First-principles data

crystal; symmetry; system; theory; remark; result
Mg2CdZnSe4; I-42m; -; r²SCAN+rVV10 and r²SCAN; -; "largest thickness-shear coupling k² 2.1 %; highest e31,f under substrate clamping 0.21 C m⁻²; maximum energy harvesting figure of merit 0.6 GPa"
Zr5C3As2; R-3m; -; r2SCAN; -; "ħΩ_p 4.0 eV; rms Fermi velocity 0.49 ×10⁶ m/s; Fermi-level density of states g(EF) summed over spin 0.40 per eV per atom; dimensionless electron–phonon coupling (EPC) strength λ 0.52; λtr 0.58; phonon energy at 50% of the integrated transport EPC strength λtr 25 meV"
Al2Sr3O6; I4/mmm, no. 139; at 300 K; r2SCAN; -; "median MFP of heat-carrying phonons 20 nm; median heat-carrier speed 3.7 km s⁻¹; τ_median of heat-conducting phonons 6.3 ps"
GaCuTeSe; Cc, no. 9; holes in the valence band; r²SCAN + SOC; The undoped crystal's own electrons and holes change the coefficient by 10 μV/K or more up to 10¹⁹ per cm³ at 900 K, and the second set's often at heavier doping and lower temperature too. Those values hang on the gap, and on giving electrons and holes the same relaxation time. r2SCAN usually makes a gap too narrow. HSE06 gives these bands a gap of 1.26 eV; "maximum S²σ/τ at 300 K for abs(S) ≥ 100 μV/K 6.0 ×10¹⁰ W/(m K² s); maximum S²σ/τ at 600 K for abs(S) ≥ 100 μV/K 27 ×10¹⁰ W/(m K² s)"
LaBiS; P4/nmm; -; r2SCAN; -; "ħΩ_p 5.1 eV; rms Fermi velocity 1.49 ×10⁶ m/s; logarithmic average phonon frequency ω_log 10 meV; coupling-weighted RMS phonon energy 13 meV; λ⟨ω²⟩ 39 meV²; phonon energy ħω where cumulative λ(ω) reaches λ/2 12 meV"
LaMg2VN4; Pmn21; at 300 K; r2SCAN; -; "frequency ω at which the normalized cumulative κL reaches 50% 57 1/cm; frequency ω at which the normalized cumulative κL reaches 90% 237 1/cm"
Cr2Ni3O8; C222_1, no. 20; at 600 K; r²SCAN+U; -; "a-axis κph within one 100 nm crystallite 3.8 W/m-K; b-axis κph within one 100 nm crystallite 3.0 W/m-K; lattice thermal conductivity along the c axis within a single 100 nm grain 4.1 W/m-K"
delta′-Ti2N; -; at 600 K; r2SCAN; -; "frequency ω at which the normalized cumulative κL reaches 50% 113 1/cm; frequency ω at which the normalized cumulative κL reaches 90% 219 1/cm"
VFr2Cl6; I4/mmm, no. 139; -; r²SCAN+U+rVV10; -; "largest phonon frequency in the Brillouin zone 366 1/cm; maximum longitudinal phonon frequency at the Gamma point 366 1/cm; centroid of the phonon DOS 149 1/cm; equivalent Debye temperature for the first phonon frequency moment 285 K; widest phononic band gap 63 1/cm; ZPVE 27.6 meV atom⁻¹"
Ga2CaBa2As4; C2/m, no. 12; -; r²SCAN + SOC; The undoped crystal's own electrons and holes change the coefficient by 10 μV/K or more up to 10¹⁸ per cm³ at 300 K, up to 10²⁰ at 600 K and up to 10²⁰ at 900 K, and the second set's often at heavier doping and lower temperature too. Those values, of which some even have their sign reversed, hang on the gap, and on giving electrons and holes the same relaxation time. r2SCAN usually makes a gap too narrow. HSE06 gives these bands a gap of 0.52 eV; "Seebeck coefficient along the most conductive principal axis at 300 K without doping -420 uV/K; Seebeck coefficient along the most conductive principal axis at 600 K without doping -265 uV/K; Seebeck coefficient along the most conductive principal axis at 900 K without doping -208 uV/K; Seebeck coefficient S of the undoped material at 300 K along the axis of second-highest conductivity 304 uV/K; Seebeck coefficient S of the undoped material at 600 K along the axis of second-highest conductivity 289 uV/K; Seebeck coefficient S of the undoped material at 900 K along the axis of second-highest conductivity 279 uV/K"
V5CoO12; P1, no. 1; -; r²SCAN+U and HSE06; -; highest longitudinal-optic (LO) polar mode frequency 963 1/cm
beta-MoSi2; P6222; -; r2SCAN; signs depend on the cell's orientation; piezoelectric stress coefficient e14 -0.59 C m⁻²